HSE run on In₄AlPAs₄ (No. 160) finished: lattice constant a = 4.230 Å, lattice constant c = 51.82 Å, density = 5.069 g/cm³, mean distance to the nearest neighbour = 2.560 Å, shortest distance from Al to its first shell of neighbours = 2.455 Å, longest distance from Al to its first shell of neighbours = 2.546 Å
r2SCAN+rVV10 run on Ta₂W₂Se₆TeS (No. 8) finished: density of states within about 0.4 eV of the Fermi level = 0.433 states/eV per atom
r2SCAN+D3(BJ) run on Zr₂SSe₂Te (No. 6), uniaxial [001] strain of +2.4% finished: volume = 27.1 Å³/atom
PET-OMat-S (machine-learned potential) run on Sn₆S₂Se₃Te (No. 12) finished: shear modulus (Hill average) = 18.72 GPa, Young's modulus (Hill average) = 46.98 GPa, Poisson's ratio (Hill average) = 0.255, longitudinal speed of sound in a polycrystal = 3.182 km/s, transverse speed of sound in a polycrystal = 1.825 km/s, elastic Debye temperature = 198.6 K
HSE run on Cu3AlS4 (I-42m) finished: energy of formation = -0.52 eV/atom
LDA run on CsAgBr₂ (No. 166) finished: mean electron mass = 0.28 m_e
GGA-PBEsol run on Ru₂Ni (No. 139) finished: volume = 12.5 Å³/atom
GGA-PBEsol run on Li₂NaTaS₄ (No. 111) (remark: without LO-TO splitting) finished: top optical phonon = 448 cm-1
r²SCAN run on TiMnIrNi (No. 47) (remark: not the ground state) finished: net moment = 0.95 μB/atom
PBEsol+DMFT run on NbPtAl2 (P4/mmm), -0.75% uniaxial strain along [001] finished: largest lasting moment of a d shell in the paramagnet = 0.120 μB, largest instantaneous moment of a d shell = 1.709 μB, mass enhancement of the quasiparticles = 1.083
PET-OMat-S (machine-learned potential) run on CoVO₃ (No. 63) finished: volume = 14.5 Å³/atom
r²SCAN run on ZnHfO₃ (No. 161) finished: static permittivity = 27.9